Simulation summary

Calculations on additional O adatom on Rh(211) already carrying 16.9 O atoms/nm² (supercell area of 1.07 nm²) with r2SCAN+rVV10//rev-vdW-DF2 (remark: the same calculation in rev-vdW-DF2 missed its lab check on clean surfaces; the surface itself rearranges; an adsorbed state may be short-lived; the layer has a lower arrangement that the search missed; may include a further rebuilding of the surface; the layer is metastable; the slab's lower magnetic state isn't used) yield a formation energy (against H2O(g) and H2(g)) of 1.31 eV and a change in adsorption energy from the clean surface (positive if weaker) of 1.20 eV.